Simulation summary

aqueous cleavage of the Si-O bond of Si(OH)3-OAs(OH)2 (a cluster model of arsenic-doped oxide) by water (helped by NH3), 3 further explicit waters, etchant at 1 mol/L, associative path by ωB97M-V/SMD//B3LYP-D4 (remark: this method missed its lab check) -> Gibbs energy of the reactant complex relative to the separated reactants (25 °C) 14.6 kJ/mol, Gibbs energy of the first transition state relative to the separated reactants (Si-O forms and H transfer, 25 °C) 63.0 kJ/mol, Gibbs energy of the intermediate relative to the separated reactants (adduct, 25 °C) 41.6 kJ/mol, Gibbs energy of the second transition state relative to the separated reactants (Si-O breaks, 25 °C) 53.9 kJ/mol, Gibbs energy of the product complex relative to the separated reactants (25 °C) 19.0 kJ/mol
surface reaction MoI4_ads → MoI3_ads + I_ads on Mo(110) with 10.7 × 10¹⁴ cm⁻² of preadsorbed Si, 1.12 nm² cell by harmonic transition-state theory on r²SCAN+rVV10//rev-vdW-DF2 (remark: the same calculation in rev-vdW-DF2 missed its lab check on clean surfaces' barriers; may be too fast, as any rise to the separated fragments isn't counted) -> log10 of the reaction probability per collision from the gas (300 °C) 0.0
OH-terminated anatase TiO2(001) with 4.7 terminal OH groups per nm², reaction (O)2Ti(OiPr)2* + H2O → (O)2Ti(OH)(OiPr)* + iPrOH (co-reactant's ligand exchange; following O-H* + Ti(OiPr)4 → O-Ti(OiPr)3* + iPrOH and then O-H* + O-Ti(OiPr)3* → (O)2Ti(OiPr)2* + iPrOH; the grafted Ti is bonded to two O of the surface), 1.28 nm² cell by HSE06-D3(BJ)//r²SCAN+rVV10 (remark: r2SCAN+rVV10 missed its lab check on barriers) -> activation barrier (from the adsorbed state) 0.41 eV, transition-state energy (relative to the separated reactants) -0.16 eV, reverse barrier (from the adsorbed products) 0.21 eV, overall barrier (largest rise from any state to a later one, desorption included) 0.90 eV
AsGa, hydrogen–sulfur complex (H_i–S_As), in its lowest form at each charge by r²SCAN -> lowest principal value of the elastic dipole (positive if it expands the crystal) (charge 0) 0.4 eV, middle principal value of the elastic dipole (positive if it expands the crystal) (charge 0) 0.4 eV, highest principal value of the elastic dipole (positive if it expands the crystal) (charge 0) 3.7 eV